Calculated properties

Q: What does a collision-limit estimate on PBE0-D3(BJ) give for the gas-phase reaction W(C6H6)2 → W(C6H6) + C6H6 (remark: not checked against measurements; a ground state's spin is unsure)?
A: The log10 of the upper limit to the high-pressure-limit rate constant (s⁻¹) at 200 °C is -23.2.

Task: estimate the r2SCAN ΔSCF on r2SCAN+rVV10 geometries result for an O atom (bonded to C; accepting an H bond from O) of intact adsorbed CO2 on surface-hydroxylated m-HfO₂(001) (7.6 OH_br/nm²) (at a coverage of 0.95/nm²) (remark: its lab check passed, but had no case like this; a bond of the surface opens).
Answer: EB(O 1s) (adsorbate-free surface E_vac = 0, calibrated to one experimental line) 536.29 eV, O 1s BE shift from the substrate signal 0.99 eV, O 1s CLS in the initial-state approximation, relative to the substrate peak -0.43 eV and O 1s core-level shift from the substrate line (final-state part only) 1.42 eV

Q: What does r2SCAN+rVV10 give for a shorted parallel-plate capacitor made of (0001)-oriented WZ Al₀.₆₇Sc₀.₃₃N and (111)-oriented, titanium-terminated TiN electrodes (8 cation planes thick, ordered alloy with zigzag chains of the rarer cation, rock-salt TiN strained to fit the film, single domain, with Y in place of all the outermost cations at its top interface, polarized toward the top interface) (remark: not checked against measurements; the electrode is strained by up to 5.6%; an interface reacted)?
A: The top-interface n-type SBH change from its stoichiometric value is -0.73 eV.

Task: estimate the DFT-HSE06 result for interstitial Si near the interface of HfO2/SiO2 on Si(001) (2.5 Å into the amorphous HfO2 from interface 2, the first interface of SiO2 with HfO2, bonded to 1 Hf + 3 O at charge +2, bonded to 1 Hf + 3 O at charge 0, Fermi level at the VBM of Si, against Si) (remark: one site in one model; not converged with the cell's size; not checked against measurements).
Answer: E_f (q = 0) 2.19 eV

Task: estimate the DFT-r2SCAN result for the Ni-Sn compound Ni₃Sn₄ (C2/m, No. 12) (Ni₃Sn₄-type, b < c < a, β = 105°, tensile σ along [001], all other σij = 0).
Answer: [010] lateral strain at a longitudinal tensile strain of 11.2% -4.9 % and [010] lateral strain at a longitudinal tensile strain of 12.5% -3.8 %

Task: estimate the TASK result for a gallium vacancy near the interface of Si₃N₄ with the two polar faces of Al₀.₂₅Ga₀.₇₅N (IF 1, metal-face (0001) Al₀.₂₅Ga₀.₇₅N against Si₃N₄, depth 5.8 Å in Al₀.₂₅Ga₀.₇₅N, NN: 4 N) (remark: one site in one model; the same calculation in HSE06 missed its lab check).
Answer: effective correlation energy U_eff at charge state -1 0.57 eV and effective correlation energy U_eff at charge state -2 0.40 eV

Q: What does PBEsol ΔSCF on HSE06 geometries give for a Si atom (bonded to 3 N at 1.80 to 2.12 Å; 3.4 Å from the defect's centre; 6.3 Å into the amorphous Si3N4 from the other interface) at an N vacancy (charge -2; spin moment 1 μB; 4.6 Å into the amorphous Si3N4 from the interface) in a stack of SiO₂/Si₃N₄ stack (remark: atoms' shifts narrowly missed their lab check; one small model of the interface; atoms move off their sites; the frozen core made Si's shifts 12% too large in test molecules)?
A: The Si 2p binding energy shift due to initial-state effects, relative to the line averaged over the interior of the amorphous Si₃N₄ before the defect is introduced is -2.13 eV and the Si 2p binding energy shift arising from final-state effects, relative to the average line inside the amorphous Si₃N₄ in the absence of the defect is -0.21 eV.

Q: What does ωB97M-V on a saddle from the learned potential OrbMol-v2 give for the protolytic elimination of HCl from RuCl₄ + HI to form RuCl₃I in the gas phase (remark: not checked against measurements; DFT didn't confirm this saddle; a ground state's spin is unsure)?
A: The singlet TS electronic energy with respect to the isolated reactants is 51.9 kJ mol⁻¹.

Task: estimate the r2SCAN-D4//rev-vdW-DF2 result for the sublimation Ag4(C6H14PSSe)4(s) → Ag4(C6H14PSSe)4(g) (C6H14PSSe has SMILES CC(C)P(=S)([Se-])C(C)C) (type: molecular crystal, space group: P21/c, Z (primitive): 4, model: ordered (actual crystal disordered)) (remark: the same calculation in rev-vdW-DF2 missed its lab check on differences between like compounds).
Answer: energy of sublimation in the static-lattice approximation 224.3 kJ mol⁻¹, approximate solid-to-gas enthalpy change at 298 K (static energy change − 2RT) 219.3 kJ mol⁻¹ and dispersion component (D4) of the static energy of sublimation 164.1 kJ mol⁻¹

Q: What does harmonic transition-state theory on optB88-vdW//rev-vdW-DF2 give for the reaction Si3H8* → SiH3SiH2* + SiH3* on Si-terminated CoSi2(111) precovered with 1.3 iPr-amd per nm² (1.49 nm² cell, iPr-amd: N,N'-diisopropylacetamidinate) (remark: the same calculation in rev-vdW-DF2 missed its lab check on clean surfaces' barriers; a lower path, on which other bonds change too, may exist; only an estimate, as no saddle converged)?
A: The log10 kf(200 °C) in s⁻¹ is 2.9, the log10 kf(300 °C) in s⁻¹ is 4.4, the log10 kf(400 °C) in s⁻¹ is 5.4, the 300 °C reverse rate constant per site at unit coverages, log10(k/s⁻¹) is -2.4 and the log10(sr) at 300 °C, with sr the reactive sticking coefficient without blocking by the layer is -7.6.

Q: What does r2SCAN+rVV10 with HSE06 band edges give for chromium replacing cadmium in magnesium cadmium telluride Mg₃CdTe₄ (P4̄3m, No. 215) (atomically ordered alloy) (remark: spin-orbit coupling matters here, and is left out; less sure for a partly filled d or f shell; the host's gap may be too narrow; this method missed its lab check)?
A: The (+/0) CTL above the VBM is 0.66 eV, the (+/0) CTL below the CBM is 2.09 eV, the (0/-) CTL above the VBM is 1.85 eV and the (0/-) CTL below the CBM is 0.91 eV.

Q: What does DFT-PBEsol give for randomly placed interstitial F atoms in CuAl2 (I4/mcm) (6.2 per 100 lattice sites)?
A: The D_calc is 4.42 g/cm^3 and the volume change relative to the perfect crystal with the same number of lattice sites (uncertainty at least 0.5 percentage points) is 4.8 %.

Q: What does r2SCAN-D4//ωB97X-D3(BJ) give for gaseous Ru(N(CH3)2)F4?
A: The energy of the quartet relative to the doublet is 4.0 kJ/mol.

Task: estimate the r2SCAN+rVV10 result for (Be, Hf)-codoped GaN in the rocksalt structure (4.17% and 4.17% of cation sites, respectively) (fully relaxed, single Ga₄₄Be₂Hf₂N₄₈ SQS) (remark: the same calculation in HSE06 missed its lab check).
Answer: calculated band-gap energy (counting any defect levels) 1.31 eV

Q: What does DFT-r2SCAN give for iridium diffusing by the vacancy mechanism in Ru-Al compound Ru₂Al₃ (I4/mmm, No. 139) (replacing ruthenium, with a ruthenium-site vacancy as its partner) (remark: not checked against measurements)?
A: The impurity–vacancy binding energy (positive if attractive) is 0.08 eV.

Q: What does DFT-HSE06 give for gallium replacing zinc complexed with nitrogen replacing oxygen in B4 ZnO (lowest-energy structure taken separately for each charge) (remark: not checked against measurements)?
A: The thermodynamic transition level ε(+1/0) relative to the valence band maximum at a hydrostatic volumetric strain of -1.5% is 0.570 eV, the thermodynamic transition level ε(+1/0) relative to the valence band maximum at a hydrostatic volumetric strain of +1.5% is 0.641 eV, the (+1/0) charge transition level above the VBM at -2% biaxial strain in the (001) plane is 0.447 eV, the (+1/0) charge transition level above the VBM at +2% biaxial strain in the (001) plane is 0.763 eV, the (+1/0) charge transition level above the VBM at -1% strain under uniaxial stress along [100], most favorable defect orientation is 0.565 eV and the (+1/0) charge transition level above the VBM at +1% strain under uniaxial stress along [100], most favorable defect orientation is 0.612 eV.